amorphous Al$_2$O$_3$ with a surface fluorine density of 7.2 nm⁻², surface Al atom (bonded to F and 4 O, and to Cl of the adsorbate; 1.9 Å below the adsorbate-free surface's top heavy atom) beside intact adsorbed SiHCl3, surface coverage 0.90 nm⁻²
functional: r²SCAN ΔSCF on r²SCAN+rVV10 geometries
remark: its lab check passed, but had no case like this; one small patch, and a learned potential made the glass; the surface is metastable, as it has a lower form; its calibration, in a metal, may not carry over; at best metastable, as a reacted form is lower
BE(Al 2p3/2) relative to E$_{vac}$ of the surface prior to adsorption (single-line experimental calibration): 81.93 eV